Compound; Space group; Case; Method; Result
Mo2Si3C5; No. 160; -0.5% uniaxial strain along [0001]; HISS; "electronic density of states near the Fermi level (within about 0.2 eV) 0.212 states/eV per atom; E_strained − E_unstrained 0.411 meV atom⁻¹; σ_uniaxial (tensile > 0) -2.334 GPa"
intermetallic HfCd; No. 129; -; PBEsol; "electronic density of states near the Fermi level (within about 0.2 eV) 0.658 states/eV per atom; Voigt–Reuss–Hill shear modulus 36.61 GPa; VRH Young's modulus 97.35 GPa; elastic stiffness c11 167.9 GPa; elastic stiffness c12 38.12 GPa; elastic stiffness c13 85.34 GPa"